Calculated properties

* low-density amorphous InGaZnO₄ (5.53 g/cm³), O atom (bonded to 1 Ga and 2 Zn; 3.66 Å from the defect) at an O vacancy (charge +2; the missing O was bonded to 1 In and 2 Ga; nearest metals In at 2.1 Å, Ga at 2.6 Å, Ga at 2.6 Å, In at 3.3 Å and Zn at 3.4 Å): r2SCAN (remark: such values missed their lab check; a learned potential made the glass) ¹⁷O quadrupole coupling C_Q (eQV_zz/h) 4.17 MHz, η_Q 0.66
* amorphous mixed oxide of indium, gallium and zinc in the atomic proportions 1:1:4, O atom (bonded to 2 In, 1 Ga and 1 Zn at 1.88 to 2.34 Å), defect-free, melt-quenched sample 4: LAK on r2SCAN geometries (remark: such values missed their lab check; a learned potential made the glass) ¹⁷O quadrupole coupling C_Q (eQV_zz/h) 2.68 MHz
* amorphous mixed oxide of indium, gallium and zinc in the atomic proportions 5:1:6, O atom (bonded to 2 In and 1 Zn; 3.26 Å from the defect) at an O vacancy (charge 0; the missing O was bonded to 1 In and 3 Zn; nearest metals In at 1.5 Å, Zn at 1.8 Å, Zn at 1.9 Å, Zn at 2.6 Å and Zn at 3.0 Å): LAK on r2SCAN geometries (remark: such values missed their lab check; a learned potential made the glass) ¹⁷O quadrupole coupling C_Q (eQV_zz/h) 3.01 MHz
* amorphous mixed oxide of indium, gallium and zinc in the atomic proportions 4:2:3, O atom (bonded to 2 In and 2 Zn; 2.53 Å from the defect) at interstitial H (charge -1; as H on metal; nearest metals In at 1.8 Å, In at 2.1 Å, Zn at 2.5 Å, Ga at 2.5 Å and Zn at 3.2 Å): HSE06 on r2SCAN geometries (remark: such values missed their lab check; a learned potential made the glass; usually not the lowest form at this charge) ¹⁷O quadrupole coupling C_Q (eQV_zz/h) 2.88 MHz
* amorphous mixed oxide of indium, gallium and zinc in the atomic proportions 2:2:1, O atom (bonded to 1 In, 1 Ga and 1 Zn at 1.82 to 2.08 Å), defect-free, melt-quenched sample 5: LAK on r2SCAN geometries (remark: such values missed their lab check; a learned potential made the glass) ¹⁷O quadrupole coupling C_Q (eQV_zz/h) 4.60 MHz
* amorphous In-Ga oxide (In:Ga = 1:1), O atom (bonded to 2 In and 1 Ga; 3.19 Å from the defect) at an O vacancy (charge 0; the missing O was bonded to 1 In and 2 Ga; nearest metals Ga at 1.6 Å, In at 1.6 Å, Ga at 2.7 Å, Ga at 3.0 Å and In at 3.2 Å): LAK on r2SCAN geometries (remark: such values missed their lab check; a learned potential made the glass; the sign means little, as η is near 1) ¹⁷O quadrupole coupling C_Q (eQV_zz/h) 3.95 MHz
* amorphous mixed oxide of indium, gallium and zinc in the atomic proportions 5:1:3, O atom (bonded to 2 In and 2 Zn; 3.24 Å from the defect) at an O vacancy (charge 0; the missing O was bonded to 2 In and 1 Zn; nearest metals In at 1.4 Å, In at 2.1 Å, Zn at 2.2 Å, In at 3.2 Å and Zn at 3.3 Å): HSE06 on r2SCAN geometries (remark: such values missed their lab check; a learned potential made the glass) ¹⁷O quadrupole coupling C_Q (eQV_zz/h) 5.55 MHz
* amorphous mixed oxide of indium, gallium and zinc in the atomic proportions 3:1:2, O atom (bonded to 3 In and 1 Ga; 3.78 Å from the defect) at interstitial H (charge -1; as H on metal; nearest metals Zn at 1.8 Å, In at 1.8 Å, Ga at 2.3 Å, Zn at 2.6 Å and In at 3.5 Å): HSE06 on r2SCAN geometries (remark: such values missed their lab check; a learned potential made the glass; usually not the lowest form at this charge) ¹⁷O quadrupole coupling C_Q (eQV_zz/h) 2.47 MHz
* amorphous Ga-Zn oxide (Ga:Zn = 1:1), O atom (bonded to 2 Ga and 1 Zn; 3.08 Å from the defect) at interstitial H (charge -1; as H on metal; nearest metals Zn at 1.6 Å, Zn at 1.9 Å, Ga at 2.2 Å, Ga at 3.0 Å and Ga at 3.1 Å): r2SCAN (remark: such values missed their lab check; a learned potential made the glass; usually not the lowest form at this charge) ¹⁷O quadrupole coupling C_Q (eQV_zz/h) 5.00 MHz, η_Q 0.51
* amorphous In-Zn-O with In:Zn = 1:1, O atom (bonded to 4 In at 2.16 to 2.48 Å), defect-free, melt-quenched sample 2: r2SCAN with semicore states (remark: such values missed their lab check; a learned potential made the glass) ¹⁷O quadrupole coupling C_Q (eQV_zz/h) 2.90 MHz
* amorphous mixed oxide of indium, gallium and zinc in the atomic proportions 1:2:1, O atom (neighbours Ga at 1.93 Å (which has 4 O), In at 2.18 Å (5 O), In at 2.24 Å (6 O), In at 2.24 Å (5 O); 2.46 Å from the defect) at an O vacancy holding one H (charge +1; as H on metal; the missing O was bonded to 1 In, 2 Ga and 1 Zn; nearest metals Ga at 1.8 Å, In at 2.0 Å, Ga at 2.5 Å, Zn at 2.6 Å and Ga at 3.7 Å): r2SCAN (remark: such values missed their lab check; a learned potential made the glass; the sign means little, as η is near 1) ¹⁷O quadrupole coupling C_Q (eQV_zz/h) 1.72 MHz, η_Q 0.89
* amorphous In-Zn-O with In:Zn = 1:2, O atom (bonded to 2 In and 2 Zn; 3.34 Å from the defect) at an O vacancy (charge 0; the missing O was bonded to 2 In and 2 Zn; nearest metals In at 1.5 Å, Zn at 1.9 Å, In at 2.6 Å, Zn at 3.0 Å and Zn at 3.0 Å): HSE06 on r2SCAN geometries (remark: such values missed their lab check; a learned potential made the glass) ¹⁷O quadrupole coupling C_Q (eQV_zz/h) 2.41 MHz
* amorphous In-Ga-Zn oxide (In:Ga:Zn = 2:1:1), O atom (bonded to 2 In and 1 Ga; 3.59 Å from the defect) at an O vacancy (charge 0; the missing O was bonded to 4 In; nearest metals In at 1.9 Å, In at 2.2 Å, In at 2.6 Å, In at 2.7 Å and Zn at 3.2 Å): r2SCAN (remark: such values missed their lab check; a learned potential made the glass) ¹⁷O quadrupole coupling C_Q (eQV_zz/h) 5.78 MHz, η_Q 0.46
* amorphous In-Ga-Zn oxide (In:Ga:Zn = 3:1:1), O atom (bonded to 1 In, 2 Ga and 1 Zn at 1.93 to 2.23 Å), defect-free, quenched sample 1: r2SCAN with semicore states (remark: such values missed their lab check; a learned potential made the glass) ¹⁷O quadrupole coupling C_Q (eQV_zz/h) -2.15 MHz
* amorphous mixed oxide of indium, gallium and zinc in the atomic proportions 10:1:1, O atom (bonded to 4 In; 2.99 Å from the defect) at an O vacancy holding one H (charge -1; as H on metal; the missing O was bonded to 3 In; nearest metals In at 2.1 Å, In at 2.2 Å, In at 2.4 Å, Ga at 2.9 Å and In at 3.5 Å): HSE06 on r2SCAN geometries (remark: such values missed their lab check; a learned potential made the glass; it may ionize in a larger cell; metals trap two of the electrons, and in HSE06 such forms are almost never as stable as charge +1; includes a lasting rearrangement of the glass) ¹⁷O quadrupole coupling C_Q (eQV_zz/h) 1.25 MHz
* amorphous In-Ga-Zn oxide (In:Ga:Zn = 2:3:1), O atom (bonded to 2 Ga and 1 Zn; to 1 In, 2 Ga and 1 Zn without the defect; 1.92 Å from the defect) at an O vacancy (charge 0; the missing O was bonded to 1 In and 3 Ga; nearest metals In at 1.8 Å, Ga at 2.0 Å, Ga at 2.3 Å, Ga at 2.3 Å and Zn at 3.5 Å): LAK on r2SCAN geometries (remark: such values missed their lab check; a learned potential made the glass) ¹⁷O quadrupole coupling C_Q (eQV_zz/h) 4.70 MHz
* amorphous In-Ga oxide (In:Ga = 3:1), O atom (bonded to 3 In and 1 Ga at 1.92 to 2.39 Å), defect-free, quenched sample 1: r2SCAN (remark: such values missed their lab check; a learned potential made the glass) ¹⁷O quadrupole coupling C_Q (eQV_zz/h) 4.30 MHz, η_Q 0.47
* amorphous In-Zn-O with In:Zn = 5:1, O atom (bonded to 3 In; 3.97 Å from the defect) at interstitial H (charge -1; as a hydroxyl; nearest metals In at 2.4 Å, In at 2.7 Å, In at 2.7 Å, In at 2.7 Å and In at 2.8 Å): r2SCAN (remark: such values missed their lab check; a learned potential made the glass; it may ionize in a larger cell; metals trap two of the electrons, and in HSE06 such forms are almost never as stable as charge +1) ¹⁷O quadrupole coupling C_Q (eQV_zz/h) 5.45 MHz, η_Q 0.65
* non-crystalline Ga₂O₃, O atom (bonded to 3 Ga; 2.62 Å from the defect) at interstitial H (charge +1; as a hydroxyl; nearest metals Ga at 2.5 Å, Ga at 2.6 Å, Ga at 2.9 Å, Ga at 3.0 Å and Ga at 3.3 Å): HSE06 on r2SCAN geometries (remark: such values missed their lab check; a learned potential made the glass) ¹⁷O quadrupole coupling C_Q (eQV_zz/h) 5.64 MHz
* amorphous In-Ga-Zn oxide (In:Ga:Zn = 3:2:1), O atom (bonded to 3 In and 1 Zn; 3.03 Å from the defect) at an O vacancy holding one H (charge -1; as H on metal; the missing O was bonded to 2 In and 2 Ga; nearest metals In at 2.0 Å, In at 2.3 Å, Ga at 2.3 Å, Ga at 2.3 Å and In at 2.9 Å): HSE06 on r2SCAN geometries (remark: such values missed their lab check; a learned potential made the glass; it may ionize in a larger cell; metals trap two of the electrons, and in HSE06 such forms are almost never as stable as charge +1) ¹⁷O quadrupole coupling C_Q (eQV_zz/h) -2.11 MHz
* amorphous Ga-Zn-O with Ga:Zn = 1:2, O atom (bonded to 2 Ga and 2 Zn; to 2 Ga and 1 Zn without the defect; 2.92 Å from the defect) at an O vacancy (charge +2; the missing O was bonded to 1 Ga and 2 Zn; nearest metals Zn at 2.1 Å, Ga at 2.5 Å, Zn at 2.5 Å, Ga at 2.6 Å and Ga at 3.7 Å): r2SCAN (remark: such values missed their lab check; a learned potential made the glass) ¹⁷O quadrupole coupling C_Q (eQV_zz/h) -3.86 MHz, η_Q 0.59